Computed values

compound; space group; method; atomic volume [Å^3/atom]
Cr3SbO6; No. 148; r²SCAN+U+rVV10; 12
Fe3Ge2Te6; No. 163; r²SCAN; 27
Ta4Si; P-1; r²SCAN; 17
MgSc2TaS6; Imm2; r²SCAN+rVV10; 21
Sr4CoPd3As4; No. 194; PBEsol; 23
BaSiH6; No. 166; r²SCAN; 11
WAsO4; C2/m; r²SCAN+rVV10; 14
HfSi2N4; No. 15; r²SCAN; 11
Fe3Ag; No. 221; r²SCAN; 13
K8SrCdW4ReO20(AsO4); No. 1; r²SCAN; 19
MnPt2AsF3; No. 2; r²SCAN+rVV10; 16
Sc2Se3; No. 167; r²SCAN; 24
CaSiP2; No. 122; r²SCAN; 22
Ru4B; No. 57; r²SCAN; 12
NbCrGe; No. 129; r²SCAN; 16
MnInSi; P4/nmm; r²SCAN; 17
ScTiO3; No. 148; r²SCAN+U; 11
MnRhB; No. 62; r²SCAN; 11
ThZr5Ni2; P21/m; r²SCAN; 21
Au2CSe; No. 2; r²SCAN+rVV10; 18
Fe2ScSbS5; No. 11; r²SCAN+rVV10; 21
MnNi2Al3; P-3m1; r²SCAN; 13
Ag3Sn6As; R3m; r²SCAN; 28
InGeSb; No. 31; r²SCAN+rVV10; 30